Calculated properties

[r2SCAN meta-GGA] Si: silicon with 3 Si removed, in charge state −2, structure 9f13fd: energy relative to the starting structure = -1.84 eV